DFT results

NiPd4 [P-3m1], (01-11) surface | r2SCAN meta-GGA | work function φ: 5.0 eV
cubic Co2ZnSi(110) slab [Fm-3m, No. 225] | r2SCAN meta-GGA | work function φ: 5.0 eV
hexagonal Fe2CoSb3(11-22) slab [P63/mmc, No. 194] | r2SCAN meta-GGA | work function φ: 4.6 eV
MnCoB [Pnma], (001) surface | r2SCAN meta-GGA | work function φ: 4.3 eV